First-principles data

r2SCAN gives AgCu2InO8P2 (C2/m) (remark: doubtful: the cell and its end members may not have kept one structure) a mixing enthalpy with respect to C2/m Ag3InP2O8 and C2/m Cu3InP2O8 of 1.017 meV per atom.